[HSE06] TiWO₅ (space group Cm): a-axis length = 12.46 angstrom, b = 3.768 angstrom, cell length c = 3.916 angstrom, density = 5.633 g/cm³, mean NN distance = 1.781 angstrom, angle between the a and c axes of the conventional cell = 90.42 °